compound; symmetry; case; theory; lattice constant a [Å]; lattice constant c [Å]; density [g/cm³]; mean distance to the nearest neighbour [Å]; shortest distance from Nb to its first shell of neighbours [Å]; longest distance from Nb to its first shell of neighbours [Å]
Nb4GaC3; P63/mmc; -0.8% biaxial strain in the (0001) plane; r2SCAN; 3.128; 24.09; 7.769; 2.272; 2.158; 2.250